DFT results

Formula	Case	Method	Remark	Adsorption energy of the reacted state relative to the gas-phase molecule (negative if exothermic) [eV]
SiMe2(NMe2)2 adsorbed on TiN(111), with a full layer of O in the places of the next N, and H on one O in three	coverage 1.08 per nm², reacted: SiC6H19N2 (with H from the surface, unbound)	r²SCAN+rVV10	not checked against measurements; an idealized termination; other products may be lower	-1.27
HCOOH on dried a-SiO2, free OH density 1.4 × 10¹⁴ cm⁻², with strained, exposed Si	coverage 0.69 per nm², reacted: split into CHO2 (on Si) and H (on O), 1 O-H bond opened	r²SCAN+rVV10	this method missed its lab check; one small patch, and a learned potential made the glass; the surface is metastable, as it has a lower form; other products may be lower	-2.85